- Ag₂Cu₂MgSr (P3̄m1): GGA-PBEsol (remark: without LO-TO splitting) maximum zone-center phonon frequency (no LO-TO splitting) 216 1/cm
- TiGeO₄ (Cmmm): r²SCAN (remark: without LO-TO splitting) maximum zone-center phonon frequency (no LO-TO splitting) 826 1/cm
- HfCaSb₂ (R3m): r²SCAN (remark: without LO-TO splitting) maximum zone-center phonon frequency (no LO-TO splitting) 190 1/cm
- calcium pyroantimonate (C2/m): MACE-MPA-0+D3(BJ) (machine-learned potential) (remark: without LO-TO splitting) maximum zone-center phonon frequency (no LO-TO splitting) 798 1/cm
- NiK₂F₂Br₂ (C2/m): r²SCAN (remark: without LO-TO splitting) maximum zone-center phonon frequency (no LO-TO splitting) 468 1/cm
- Ge₅SSe₂Te₂ (R3m): GGA-PBEsol (remark: without LO-TO splitting) maximum zone-center phonon frequency (no LO-TO splitting) 216 1/cm
- YCo2P2 (I4/mmm), -2.4% biaxial strain in the (100) plane: HSE (remark: without LO-TO splitting) maximum zone-center phonon frequency (no LO-TO splitting) 458 1/cm
- Pt₃TeSe₅ (R3): rVV10 (remark: without LO-TO splitting) maximum zone-center phonon frequency (no LO-TO splitting) 197 1/cm
- ZnAgHf (P4/nmm): PET-MAD-S 1.6 (machine-learned potential) (remark: without LO-TO splitting) maximum zone-center phonon frequency (no LO-TO splitting) 167 1/cm
- CoFeTiSi (F4̄3m): GGA-PBEsol (remark: without LO-TO splitting) maximum zone-center phonon frequency (no LO-TO splitting) 336 1/cm
- KBaTi2O6 (Fm-3m): PET-OMat-S (machine-learned potential) (remark: without LO-TO splitting) maximum zone-center phonon frequency (no LO-TO splitting) 715 1/cm
- LaSrNaBr₆ (P3): HSE (remark: without LO-TO splitting) maximum zone-center phonon frequency (no LO-TO splitting) 143 1/cm
- rocksalt yttrium nitride (Fm3̄m), under biaxial strain of +1.5% in the (001) plane, other dimensions fixed: vdW-DF (remark: without LO-TO splitting) maximum zone-center phonon frequency (no LO-TO splitting) 175 1/cm
- Cd₂Si₂PSbAs₂ (C2), +2% strain along [010], no Poisson relaxation: PET-MAD-S 1.6 (machine-learned potential) (remark: without LO-TO splitting) maximum zone-center phonon frequency (no LO-TO splitting) 429 1/cm
- InCu₄Lu (F4̄3m): HSE (remark: without LO-TO splitting) maximum zone-center phonon frequency (no LO-TO splitting) 267 1/cm
- Al₂GaN₃ (P4/nmm), pressurized to 5 GPa: GGA-PBEsol (remark: without LO-TO splitting) maximum zone-center phonon frequency (no LO-TO splitting) 812 1/cm